Computed values

Within r²SCAN+rVV10, the short-circuited Rh/o-Hf$_{0.5}$Zr$_{0.5}$O$_{2}$/Rh heterostructure (polar Pca2_1 phase, all layers (111)-oriented) (6 cation planes thick, ordered alloy, fcc Rh strained to fit the film, abrupt single-domain model, polarization counted from cubic fluorite, with 1/2 O added and 1/2 H added for each outermost cation at its top interface, polarized toward the top interface, at the interface that the polarization points away from) (remark: not checked against measurements) is found to have a number of contacts from film Hf to electrode Rh, normalized by interface area of 15.5 per nm², a length of the shortest contact between hafnium in the film and rhodium in the electrode of 2.95 Å and an average Hf(film)–Rh(electrode) contact distance of 3.39 Å.